DFT results

According to r2SCAN+rVV10, H2O adsorbed on a full inhibitor layer of acetic acid (bound by AcOH + OH* → C2H3O2* + H2O; 0.7 per nm²) on methylated amorphous SiO2 (a model of SiOCH), with 2.8 Si-CH3 and 1.4 OH per nm² (1.45 nm² cell) (remark: this method missed its lab check on layers' densities and losses; one patch of a glass that a learned potential made; the slab may have a lower form) has a molecular ΔE_ads (negative for binding) of -0.52 eV.